Calculated properties

Formula; Space group; System; Theory; Energy relative to the unstrained cell [meV/atom]; Uniaxial stress, positive in tension [GPa]
rhombohedral RhAl3S6; R-3; +1.6% [0001] uniaxial strain; PBEsol; 1.336; 1.588